| Crystal | Symmetry | Functional | Result |
|---|---|---|---|
| RhAu3Zn7 | Cmcm | r2SCAN | mean Bader charge (Rh) -0.65 e; mean Bader charge (Au) -0.68 e; mean Bader charge (Zn) 0.38 e |
| SrCuAlS3 | P21/m | r²SCAN+SOC | valence spin splitting 0.00 meV; valence spin splitting coefficient α 0.00 eV Å; conduction spin splitting 0.00 meV; conduction spin splitting coefficient α 0.00 eV Å |